{"formula": "tetragonal Ga2LaNi2", "sg": "I4/mmm", "xc": "DFT-r2SCAN", "principal EFG component V_zz at the La site [×10²¹ V/m²]": 9.03, "electric field gradient asymmetry η at the lanthanum nucleus": 0.00, "absolute value of eQV_zz/h at the lanthanum nucleus [MHz]": 45.0, "highest La NQR frequency [MHz]": 9.64, "principal EFG component V_zz at the Ni site [×10²¹ V/m²]": -1.78, "electric field gradient asymmetry η at the nickel nucleus": 0.00}
{"formula": "tetragonal Hf2Ir2Y", "sg": "I4/mmm", "xc": "DFT-r2SCAN", "principal EFG component V_zz at the Y site [×10²¹ V/m²]": 4.30, "electric field gradient asymmetry η at the yttrium nucleus": 0.00, "principal EFG component V_zz at the Hf site [×10²¹ V/m²]": 15.6, "electric field gradient asymmetry η at the hafnium nucleus": 0.00, "absolute value of eQV_zz/h at the hafnium nucleus [MHz]": 1274, "highest Hf NQR frequency [MHz]": 273}
{"formula": "BaAgZnGa2", "sg": "I-4m2", "xc": "DFT-r2SCAN", "principal EFG component V_zz at the Zn site [×10²¹ V/m²]": 0.08, "electric field gradient asymmetry η at the zinc nucleus": 0.00, "absolute value of eQV_zz/h at the zinc nucleus [MHz]": 0.250, "highest Zn NQR frequency [MHz]": 0.075, "principal EFG component V_zz at the Ga site [×10²¹ V/m²]": -2.14, "electric field gradient asymmetry η at the gallium nucleus": 0.19}
{"formula": "tetragonal Mg4Ni", "sg": "I4/m", "xc": "DFT-r2SCAN", "principal EFG component V_zz at the Mg site [×10²¹ V/m²]": 0.95, "electric field gradient asymmetry η at the magnesium nucleus": 0.11, "absolute value of eQV_zz/h at the magnesium nucleus [MHz]": 4.57, "highest Mg NQR frequency [MHz]": 1.37, "principal EFG component V_zz at the Ni site [×10²¹ V/m²]": -1.59, "electric field gradient asymmetry η at the nickel nucleus": 0.00}
{"formula": "VTe4", "sg": "P4/nbm", "xc": "r2SCAN+rVV10", "principal EFG component V_zz at the V site [×10²¹ V/m²]": -1.52, "electric field gradient asymmetry η at the vanadium nucleus": 0.00, "absolute value of eQV_zz/h at the vanadium nucleus [MHz]": 1.91, "highest V NQR frequency [MHz]": 0.410, "principal EFG component V_zz at the Te site [×10²¹ V/m²]": 48.8, "electric field gradient asymmetry η at the tellurium nucleus": 0.90}
{"formula": "rhombohedral Ge3Pt2", "sg": "R-3c", "xc": "DFT-r2SCAN", "principal EFG component V_zz at the Ge site [×10²¹ V/m²]": 18.4, "electric field gradient asymmetry η at the germanium nucleus": 0.33, "absolute value of eQV_zz/h at the germanium nucleus [MHz]": 87.4, "highest Ge NQR frequency [MHz]": 14.4}
{"formula": "rhombohedral GaTe2Y", "sg": "R-3m", "xc": "r2SCAN+rVV10", "principal EFG component V_zz at the Te site [×10²¹ V/m²]": 3.42, "electric field gradient asymmetry η at the tellurium nucleus": 0.00}
{"formula": "monoclinic AsP2Pd8", "sg": "C2/m", "xc": "DFT-r2SCAN", "principal EFG component V_zz at the As site [×10²¹ V/m²]": 7.54, "electric field gradient asymmetry η at the arsenic nucleus": 0.11, "absolute value of eQV_zz/h at the arsenic nucleus [MHz]": 56.7, "highest As NQR frequency [MHz]": 28.4, "principal EFG component V_zz at the P site [×10²¹ V/m²]": 2.43, "electric field gradient asymmetry η at the phosphorus nucleus": 0.33}
{"formula": "tetragonal CrMnNi2", "sg": "I-4m2", "xc": "DFT-r2SCAN", "principal EFG component V_zz at the Cr site [×10²¹ V/m²]": 0.49, "electric field gradient asymmetry η at the chromium nucleus": 0.00, "absolute value of eQV_zz/h at the chromium nucleus [MHz]": 1.77, "highest Cr NQR frequency [MHz]": 0.883, "principal EFG component V_zz at the Mn site [×10²¹ V/m²]": 0.70, "electric field gradient asymmetry η at the manganese nucleus": 0.00}
{"formula": "monoclinic sodium aluminum molybdate", "sg": "C2/c", "xc": "DFT-r2SCAN", "principal EFG component V_zz at the Na site [×10²¹ V/m²]": 0.56, "electric field gradient asymmetry η at the sodium nucleus": 0.42, "absolute value of eQV_zz/h at the sodium nucleus [MHz]": 1.40, "highest Na NQR frequency [MHz]": 0.719, "principal EFG component V_zz at the Al site [×10²¹ V/m²]": 0.66, "electric field gradient asymmetry η at the aluminum nucleus": 0.27}
{"formula": "Ba2CuAs3", "sg": "Fmmm", "xc": "r2SCAN+rVV10", "principal EFG component V_zz at the Cu site [×10²¹ V/m²]": -4.22, "electric field gradient asymmetry η at the copper nucleus": 0.48, "absolute value of eQV_zz/h at the copper nucleus [MHz]": 22.4, "highest Cu NQR frequency [MHz]": 11.7}
{"formula": "orthorhombic AlGaPd6", "sg": "Cmmm", "xc": "DFT-r2SCAN", "principal EFG component V_zz at the Ga site [×10²¹ V/m²]": 6.74, "electric field gradient asymmetry η at the gallium nucleus": 0.37, "absolute value of eQV_zz/h at the gallium nucleus [MHz]": 27.9, "highest Ga NQR frequency [MHz]": 14.2, "principal EFG component V_zz at the Al site [×10²¹ V/m²]": 2.33, "electric field gradient asymmetry η at the aluminum nucleus": 0.32}
{"formula": "rhombohedral Cr2MnNi3O24P6", "sg": "R3", "xc": "r2SCAN+U", "principal EFG component V_zz at the Mn site [×10²¹ V/m²]": 1.25, "electric field gradient asymmetry η at the manganese nucleus": 0.00, "absolute value of eQV_zz/h at the manganese nucleus [MHz]": 9.96, "highest Mn NQR frequency [MHz]": 2.99}
{"formula": "Y2ScTe3", "sg": "Immm", "xc": "r2SCAN+rVV10", "principal EFG component V_zz at the Y site [×10²¹ V/m²]": -1.37, "electric field gradient asymmetry η at the yttrium nucleus": 0.09, "principal EFG component V_zz at the Sc site [×10²¹ V/m²]": 1.02, "electric field gradient asymmetry η at the scandium nucleus": 0.19, "absolute value of eQV_zz/h at the scandium nucleus [MHz]": 5.45, "highest Sc NQR frequency [MHz]": 1.16}
{"formula": "La2Au3Al6", "sg": "P-62m", "xc": "DFT-r2SCAN", "principal EFG component V_zz at the La site [×10²¹ V/m²]": -4.63, "electric field gradient asymmetry η at the lanthanum nucleus": 0.00, "absolute value of eQV_zz/h at the lanthanum nucleus [MHz]": 23.1, "highest La NQR frequency [MHz]": 4.94}
{"formula": "rhombohedral cesium zinc borate fluoride", "sg": "R32", "xc": "DFT-r2SCAN", "principal EFG component V_zz at the O site [×10²¹ V/m²]": -5.89, "electric field gradient asymmetry η at the oxygen nucleus": 0.98, "absolute value of eQV_zz/h at the oxygen nucleus [MHz]": 3.65, "highest O NQR frequency [MHz]": 0.968, "principal EFG component V_zz at the F site [×10²¹ V/m²]": 7.98, "electric field gradient asymmetry η at the fluorine nucleus": 0.00}
{"formula": "GaAl7", "sg": "Fm-3m", "xc": "DFT-r2SCAN", "principal EFG component V_zz at the Ga site [×10²¹ V/m²]": 0.00}
{"formula": "orthorhombic As2FeLa", "sg": "Pmma", "xc": "DFT-r2SCAN", "principal EFG component V_zz at the Fe site [×10²¹ V/m²]": -2.35, "electric field gradient asymmetry η at the iron nucleus": 0.50}
{"formula": "hexagonal LaNi5Sn", "sg": "P6_3/mmc", "xc": "DFT-r2SCAN", "principal EFG component V_zz at the Sn site [×10²¹ V/m²]": -10.8, "electric field gradient asymmetry η at the tin nucleus": 0.00}
{"formula": "LaYRu2Si4", "sg": "Pm", "xc": "DFT-r2SCAN", "principal EFG component V_zz at the La site [×10²¹ V/m²]": 2.08, "electric field gradient asymmetry η at the lanthanum nucleus": 0.07, "absolute value of eQV_zz/h at the lanthanum nucleus [MHz]": 10.4, "highest La NQR frequency [MHz]": 2.22, "principal EFG component V_zz at the Y site [×10²¹ V/m²]": -2.03, "electric field gradient asymmetry η at the yttrium nucleus": 0.88}
{"formula": "monoclinic aluminium monoselenide", "sg": "C2/m", "xc": "r2SCAN+rVV10", "principal EFG component V_zz at the Al site [×10²¹ V/m²]": -3.73, "electric field gradient asymmetry η at the aluminum nucleus": 0.16, "absolute value of eQV_zz/h at the aluminum nucleus [MHz]": 13.2, "highest Al NQR frequency [MHz]": 3.94, "principal EFG component V_zz at the Se site [×10²¹ V/m²]": -4.36, "electric field gradient asymmetry η at the selenium nucleus": 0.58}
{"formula": "LiY2AlO", "sg": "P4/mmm", "xc": "DFT-r2SCAN", "principal EFG component V_zz at the Li site [×10²¹ V/m²]": -0.16, "electric field gradient asymmetry η at the lithium nucleus": 0.00, "absolute value of eQV_zz/h at the lithium nucleus [MHz]": 0.158, "highest Li NQR frequency [MHz]": 0.079, "principal EFG component V_zz at the Y site [×10²¹ V/m²]": -2.27, "electric field gradient asymmetry η at the yttrium nucleus": 0.03}
{"formula": "monoclinic BrFHRb", "sg": "Cm", "xc": "r2SCAN+rVV10", "principal EFG component V_zz at the F site [×10²¹ V/m²]": 20.5, "electric field gradient asymmetry η at the fluorine nucleus": 0.06}
{"formula": "orthorhombic YCo2CmO6", "sg": "Pmc2_1", "xc": "r2SCAN+U", "principal EFG component V_zz at the Y site [×10²¹ V/m²]": -6.42, "electric field gradient asymmetry η at the yttrium nucleus": 0.14, "principal EFG component V_zz at the Co site [×10²¹ V/m²]": 1.82, "electric field gradient asymmetry η at the cobalt nucleus": 0.88, "absolute value of eQV_zz/h at the cobalt nucleus [MHz]": 18.5, "highest Co NQR frequency [MHz]": 3.64}
{"formula": "CsLiCl2", "sg": "C2/c", "xc": "r2SCAN+rVV10", "principal EFG component V_zz at the Cs site [×10²¹ V/m²]": 4.96, "electric field gradient asymmetry η at the cesium nucleus": 0.78, "absolute value of eQV_zz/h at the cesium nucleus [MHz]": 0.412, "highest Cs NQR frequency [MHz]": 0.082, "principal EFG component V_zz at the Li site [×10²¹ V/m²]": 0.032, "electric field gradient asymmetry η at the lithium nucleus": 0.93}
{"formula": "tetragonal Ba2Cr2F11K", "sg": "I4/mmm", "xc": "r2SCAN+U", "principal EFG component V_zz at the K site [×10²¹ V/m²]": -0.90, "electric field gradient asymmetry η at the potassium nucleus": 0.00, "absolute value of eQV_zz/h at the potassium nucleus [MHz]": 1.32, "highest K NQR frequency [MHz]": 0.659, "principal EFG component V_zz at the Ba site [×10²¹ V/m²]": -3.54, "electric field gradient asymmetry η at the barium nucleus": 0.00}
{"formula": "orthorhombic CHf2", "sg": "Pnma", "xc": "DFT-r2SCAN", "principal EFG component V_zz at the C site [×10²¹ V/m²]": 0.48, "electric field gradient asymmetry η at the carbon nucleus": 0.22}
{"formula": "monoclinic C3Hf6N2O", "sg": "C2/m", "xc": "DFT-r2SCAN", "principal EFG component V_zz at the O site [×10²¹ V/m²]": -0.69, "electric field gradient asymmetry η at the oxygen nucleus": 0.30, "absolute value of eQV_zz/h at the oxygen nucleus [MHz]": 0.429, "highest O NQR frequency [MHz]": 0.127, "principal EFG component V_zz at the N site [×10²¹ V/m²]": -0.61, "electric field gradient asymmetry η at the nitrogen nucleus": 0.44}
{"formula": "orthorhombic BiHS2", "sg": "Pnma", "xc": "r2SCAN+rVV10", "principal EFG component V_zz at the Bi site [×10²¹ V/m²]": -26.3, "electric field gradient asymmetry η at the bismuth nucleus": 0.02, "absolute value of eQV_zz/h at the bismuth nucleus [MHz]": 268, "highest Bi NQR frequency [MHz]": 44.7, "principal EFG component V_zz at the H site [×10²¹ V/m²]": 2.03, "electric field gradient asymmetry η at the hydrogen nucleus": 0.03}
{"formula": "triclinic O14P4RbRu2", "sg": "P-1", "xc": "DFT-r2SCAN", "principal EFG component V_zz at the Rb site [×10²¹ V/m²]": 7.81, "electric field gradient asymmetry η at the rubidium nucleus": 0.82, "absolute value of eQV_zz/h at the rubidium nucleus [MHz]": 25.2, "highest Rb NQR frequency [MHz]": 13.9}
{"formula": "orthorhombic CCo2SnY2", "sg": "Immm", "xc": "DFT-r2SCAN", "principal EFG component V_zz at the Sn site [×10²¹ V/m²]": -20.0, "electric field gradient asymmetry η at the tin nucleus": 0.45, "principal EFG component V_zz at the C site [×10²¹ V/m²]": -3.75, "electric field gradient asymmetry η at the carbon nucleus": 0.06}
{"formula": "tetragonal Na5NiO2S", "sg": "P4/mmm", "xc": "DFT-r2SCAN", "principal EFG component V_zz at the Ni site [×10²¹ V/m²]": -17.7, "electric field gradient asymmetry η at the nickel nucleus": 0.87, "absolute value of eQV_zz/h at the nickel nucleus [MHz]": 69.2, "highest Ni NQR frequency [MHz]": 38.8, "principal EFG component V_zz at the O site [×10²¹ V/m²]": -4.13, "electric field gradient asymmetry η at the oxygen nucleus": 0.20}